Simulation summary

InTe, Sb substituting for Te in a sheet, 1 in 18 by DFT-HSE06 → ionization potential 5.59 eV
TiSnS4 (space group Imma), (110) surface, 10.2 Å film by DFT-HSE06 → ionization potential 6.87 eV
orthorhombic indium(II) sulfide, (001)-oriented surface, 5.9 Å thick by DFT-PBE → ionization potential 5.48 eV
tin silicide (SnSi₂) (space group Imm2), (010)-oriented surface, 12.4 Å layer with hydrogen surface passivation by WC → ionization potential 4.41 eV
SnSi2Ge3 (space group Imm2), (010) surface, 6.1 Å film, hydrogen-capped by DFT-PBEsol → ionization potential 4.27 eV
SnGe2Se3 (space group Cm), (010) surface, 4.0 Å film by HSEsol → ionization potential 5.31 eV
wurtzite-derived magnesium germanium nitride, (010)-oriented surface, 16.6 Å thick by PBE+D3 → ionization potential 5.30 eV
monoclinic gallium sesquioxide, (100)-oriented surface, 17.9 Å thick by DFT (LDA) → ionization potential 7.38 eV
BiSb₃Se₄Te₂, freestanding sheet by WC → ionization potential 5.76 eV
orthorhombic lanthanum orthotantalate, (010)-oriented surface, 7.5 Å thick by DFT-PBE → ionization potential 6.31 eV
HgMg₂SeTe₂ (space group Imm2), (100)-oriented surface, 4.5 Å thick by HSE06@PBE → ionization potential 5.99 eV
ordered Ge₀.₅Si₀.₅O₂ (space group Cmmm), (010)-oriented surface, 9.3 Å thick by HSEsol → ionization potential 8.85 eV